First-principles data

NpBi2 [No. 64]; r²SCAN; maximum local moment m_max 3.88 Bohr magnetons; saturation magnetisation μ_0M_s 0.00 T; absolute value of the spin polarization at EF 0.0 %; lowest energy among non-FM spin configurations, referenced to FM -8 meV per magnetic atom
CaCu5-type ThNi5; r²SCAN; maximum local moment m_max 0.40 Bohr magnetons; saturation magnetisation μ_0M_s 0.19 T; absolute value of the spin polarization at EF 49 %; lowest energy among non-FM spin configurations, referenced to FM 17 meV per magnetic atom
MnFeP4 [No. 10]; r²SCAN; maximum local moment m_max 1.21 Bohr magnetons; absolute value of the spin polarization at EF 100 %
MoAl3 [No. 71]; r²SCAN; maximum local moment m_max 0.52 Bohr magnetons; saturation magnetisation μ_0M_s 0.00 T; absolute value of the spin polarization at EF 0.0 %; lowest energy among non-FM spin configurations, referenced to FM -14 meV per magnetic atom
L12 TiCo3; r²SCAN; maximum local moment m_max 1.33 Bohr magnetons; saturation magnetisation μ_0M_s 0.71 T; absolute value of the spin polarization at EF 93 %
fluorite neptunia; HSE06; maximum local moment m_max 2.69 Bohr magnetons; saturation magnetisation μ_0M_s 0.88 T; lowest energy among non-FM spin configurations, referenced to FM 3 meV per magnetic atom
Zr3Mn3SiAs2 [No. 189]; r²SCAN (remark: the magnetic order is undecided); maximum local moment m_max 3.31 Bohr magnetons; saturation magnetisation μ_0M_s 0.66 T; absolute value of the spin polarization at EF 17 %; lowest energy among non-FM spin configurations, referenced to FM 3.2 meV per magnetic atom
MnIrSn [F-43m]; r²SCAN; maximum local moment m_max 3.90 Bohr magnetons; saturation magnetisation μ_0M_s 0.00 T; absolute value of the spin polarization at EF 0.0 %; lowest energy among non-FM spin configurations, referenced to FM -175 meV per magnetic atom
GdNiGe [Pnma]; r²SCAN; maximum local moment m_max 7.07 Bohr magnetons; saturation magnetisation μ_0M_s 0.00 T; absolute value of the spin polarization at EF 0.0 %; lowest energy among non-FM spin configurations, referenced to FM -6 meV per magnetic atom
UNiGa5 [No. 123]; r²SCAN; maximum local moment m_max 2.15 Bohr magnetons; saturation magnetisation μ_0M_s 0.00 T; absolute value of the spin polarization at EF 0.0 %; lowest energy among non-FM spin configurations, referenced to FM -117 meV per magnetic atom
MgTaN2 [No. 194]; r²SCAN (remark: the magnetic order is undecided); maximum local moment m_max 0.25 Bohr magnetons; saturation magnetisation μ_0M_s 0.20 T; absolute value of the spin polarization at EF 61 %; lowest energy among non-FM spin configurations, referenced to FM 0.0 meV per magnetic atom
HfVCrGa4 [P4/nmm]; r²SCAN; maximum local moment m_max 2.71 Bohr magnetons; saturation magnetisation μ_0M_s 0.10 T; absolute value of the spin polarization at EF 16 %; lowest energy among non-FM spin configurations, referenced to FM -211 meV per magnetic atom
Fe3CdAlB3 [No. 59]; r²SCAN (remark: the magnetic order is undecided); maximum local moment m_max 2.03 Bohr magnetons; saturation magnetisation μ_0M_s 0.66 T; absolute value of the spin polarization at EF 1 %; lowest energy among non-FM spin configurations, referenced to FM 1 meV per magnetic atom
CsZr2Te3 [No. 187]; r²SCAN (remark: the magnetic order is undecided); maximum local moment m_max 0.35 Bohr magnetons; saturation magnetisation μ_0M_s 0.07 T; absolute value of the spin polarization at EF 12 %; lowest energy among non-FM spin configurations, referenced to FM 0.0 meV per magnetic atom
BaGd2NiO5 [No. 71]; r2SCAN+U; maximum local moment m_max 6.86 Bohr magnetons; saturation magnetisation μ_0M_s 0.00 T; lowest energy among non-FM spin configurations, referenced to FM -22 meV per magnetic atom
Co3Si [No. 221]; GGA-PBE; maximum local moment m_max 0.44 Bohr magnetons; saturation magnetisation μ_0M_s 0.36 T; absolute value of the spin polarization at EF 47 %; lowest energy among non-FM spin configurations, referenced to FM 5 meV per magnetic atom